{"formula": "ilmenite-type ZnTiO3", "xc": "DFT-LDA", "theoretical VBM–CBM gap [eV]": 3.1, "measured": "band gap 3.06 eV"}